{"compound": "V", "space_group": "Im-3m", "system": "interstitial Cl, under 1 bar of Cl2, if no compound forms", "method": "r²SCAN+rVV10 on rescaled r²SCAN geometries", "remark": "not checked against measurements; run without spin, though r2SCAN would give the crystal moments", "common logarithm of the equilibrium Cl-to-host atom ratio in solid solution at 100 °C": -13.0, "common logarithm of the equilibrium Cl-to-host atom ratio in solid solution at 400 °C": -9.3, "common logarithm of the equilibrium Cl-to-host atom ratio in solid solution at 800 °C": -7.5}